First-principles data

Within DFT-PBEsol, a (101) film of HfO2 (about 9 Å thick) is found to have a lattice constant a of 3.565 Å, a b-axis length of 6.259 Å, an average nearest-neighbour interatomic distance of 2.064 Å and a distance between the outermost atomic planes of 7.406 Å.

Cr substituting for Mn in CsKMnH6 [F-43m] (1 in 4) was studied in DFT-PBEsol, where its total magnetic moment per cell equals 11 μ_B and its largest atomic spin magnetic moment equals 3.061 μ_B.

MgScPtSi(10-10) [P6$_{3}$mc] (3.7 Å thick) was studied in DFT (LDA), where its density of states within about 0.2 eV of the Fermi energy equals 1.066 states/eV per atom.

Within BLYP, Ge-I(110) (H-capped slab of thickness 12.1 Å) (remark: doubtful) is found to have a calculated electronic band gap of 0.61 eV.

fcc Co(001) (3.5 Å thick) was studied in DFT-PBEsol, where its density of states within about 0.2 eV of the Fermi energy equals 1.256 states/eV per atom, its spin polarization near E$_{F}$ equals -73.66 % and its largest atomic spin magnetic moment equals 1.772 μ_B.

Y$_{2}$Sc$_{3}$Al$_{3}$N$_{8}$ [Pmm2] was studied in DFT-r2SCAN, where its calculated electronic band gap equals 0.88 eV.

Within DFT-PBEsol, AlSc$_{2}$GaN$_{4}$ [I4/mmm] is found to have a calculated electronic band gap of 0.26 eV.

WMo$_{2}$(001) [Fmmm] (20.0 Å thick) was studied in DFT-PBEsol, where its density of states within about 0.2 eV of the Fermi energy equals 0.716 states/eV per atom.

V substituting for Ti in TiSiC2 [P3m1] (1 in 9) was studied in PET-MAD-S 1.6 (machine-learned potential), where its substitutional energy equals 0.61 eV.

Within PBEsol+D3(BJ), a (010) slab of sinoite (Si$_{2}$N$_{2}$O) (5.5 Å thick) is found to have a CBM depth below vacuum of 3.71 eV.

A neutral arsenic vacancy (site 5 of 5) in Ga$_{6}$As$_{5}$Sb [P1] (24 atoms per supercell, pure elements as reference) was studied in rSCAN (remark: doubtful: it includes the strain energy of another functional's geometry), where its defect formation energy equals 3.32 eV.

SnGeSi6O16 [C2/m] was studied in DFT-PBE, where its volume equals 8.8 Å^3/atom.

Within PET-MAD-S 1.6 (machine-learned potential), Na$_{3}$Li$_{3}$Cl$_{4}$Br$_{2}$ [C2/m] is found to have a shear modulus (VRH average) of 15.89 GPa, a Young's modulus (Voigt–Reuss–Hill average) of 40.02 GPa, a maximum phonon frequency at Γ (simulation cell) of 340.0 cm^-1, a Poisson's ratio (Voigt–Reuss–Hill average) of 0.259, a polycrystalline longitudinal sound velocity of 4.334 km/s and a polycrystalline transverse sound velocity of 2.472 km/s.

Within vdW-DF2, B2 LaZn is found to have a density of states within about 0.4 eV of the Fermi energy of 0.947 states/eV per atom.

Within HSE06@PBE, a neutral S vacancy in a sheet of MoS2 (under +1.5% of biaxial strain in its plane, 36-atom cell) is found to have a calculated largest energy gap near the Fermi level of 1.646 eV and a calculated ε(lowest unoccupied) − ε(highest occupied) of 1.646 eV.

A neutral hydrogen interstitial in ordered Cd$_{0.5}$Hg$_{0.5}$Te [P3m1] (36 atoms per supercell, pure elements as reference) was studied in PET-OMat-S (machine-learned potential) (remark: doubtful), where its defect formation energy equals 0.80 eV.